With r2SCAN+rVV10, we obtain for trigonal La₄P₂Cl₃ (P3̄m1) an absorption of a small sphere in water (400 to 700 nm) of 13 μm²/μm³ and an absorption of a small sphere in water (700 to 1350 nm) of 28 μm²/μm³.
With r2SCAN, we obtain for rhombohedral YSc₂Pd₄Ga (R3̄m) an absorption of a small sphere in water (400 to 700 nm) of 24 μm²/μm³ and an absorption of a small sphere in water (700 to 1350 nm) of 6.5 μm²/μm³.
With r2SCAN, we obtain for tetragonal Ti₄Ru₅Zn (P4/mmm) an absorption of a small sphere in water (400 to 700 nm) of 6.7 μm²/μm³ and an absorption of a small sphere in water (700 to 1350 nm) of 3.8 μm²/μm³.
With r2SCAN+rVV10, we obtain for cubic La₆Bi₂ON (Fm3̄m) an absorption of a small sphere in water (400 to 700 nm) of 21 μm²/μm³ and an absorption of a small sphere in water (700 to 1350 nm) of 9.9 μm²/μm³.
Calculations on Y2CoNiAl4 (Amm2) with r2SCAN yield an absorption of a small sphere in water (400 to 700 nm) of 17 μm²/μm³ and an absorption of a small sphere in water (700 to 1350 nm) of 5.7 μm²/μm³.
With r2SCAN, we obtain for orthorhombic Sr₂Rh (Pnma) an absorption of a small sphere in water (400 to 700 nm) of 21 μm²/μm³ and an absorption of a small sphere in water (700 to 1350 nm) of 5.8 μm²/μm³.
Calculations on rhombohedral Mg₄Pd₃Pt (R3̄m) with r2SCAN yield an absorption of a small sphere in water (400 to 700 nm) of 28 μm²/μm³ and an absorption of a small sphere in water (700 to 1350 nm) of 3.5 μm²/μm³.
With r2SCAN, we obtain for La6InSb (P4/mmm) an absorption of a small sphere in water (400 to 700 nm) of 21 μm²/μm³ and an absorption of a small sphere in water (700 to 1350 nm) of 3.7 μm²/μm³.
With r2SCAN, we obtain for tetragonal Ca₇Mg (I4/mmm) an absorption of a small sphere in water (400 to 700 nm) of 77 μm²/μm³ and an absorption of a small sphere in water (700 to 1350 nm) of 5.3 μm²/μm³.
Calculations on monoclinic La₃Ag₈Al₃ (C2/m) with r2SCAN yield an absorption of a small sphere in water (400 to 700 nm) of 24 μm²/μm³ and an absorption of a small sphere in water (700 to 1350 nm) of 5.4 μm²/μm³.
Calculations on tetragonal Y₂WC₂ (P4₂/mnm) with r2SCAN yield an absorption of a small sphere in water (400 to 700 nm) of 17 μm²/μm³ and an absorption of a small sphere in water (700 to 1350 nm) of 6.2 μm²/μm³.
With r2SCAN, we obtain for orthorhombic PtAg₈Au₂ (Immm) an absorption of a small sphere in water (400 to 700 nm) of 32 μm²/μm³ and an absorption of a small sphere in water (700 to 1350 nm) of 2.9 μm²/μm³.